Computed values

| crystal | space group | case | theory | net atomic charge of N from Bader analysis, defect charge state -1 [e] |
|---|---|---|---|---|
| MgZnSe2 | P-4m2 | N on Se's site, an ordered alloy | r2SCAN+rVV10 | -1.89 |